Simulation summary

Y2ScAl6 (P6/mmm, No. 191) by r2SCAN -> ΔHf -0.53 eV/atom
zinc-blende InP (F-43m), +2% biaxial strain in the (110) plane by HSE06 -> calculated Eg 1.05 eV [experimental value: unstrained InP (F-43m): band gap = 1.35 eV (300 K)]
CaCd2ZnSe4 (R3m, No. 160) by HSE06 -> calculated Eg 1.77 eV
Pt5Al (P4/mmm) by PBEsol -> minimum optical phonon frequency ω_min at the Γ point (imaginary modes negative) 52.45 cm⁻¹, basal-plane ρe-ph at 300 K 12.46 uOhm cm, ρph(300 K) along c 25.26 uOhm cm, EPC constant λ 0.513, electron mean free path at 300 K 6.229 nm